Simulation summary

Task: estimate the PET-OMAD-S (machine-learned potential) result for HfTi (space group Pm-3m).
Answer: energy relative to the C2 structure 104.0 meV/atom

Task: estimate the SevenNet-0 (machine-learned potential) result for BAlN2 (space group P-4m2).
Answer: energy relative to the C2 structure 105.0 meV/atom

Task: estimate the GGA-PBEsol result for 2H-SiC (starting from the wurtzite structure).
Answer: energy relative to the C2 structure -662.7 meV/atom